When L12 Co$_{3}$Nb(111) surface (slab thickness = 12.4 Å) is calculated with vdW-DF-cx, the density of states within about 0.2 eV of the Fermi level is 1.397 states/eV per atom.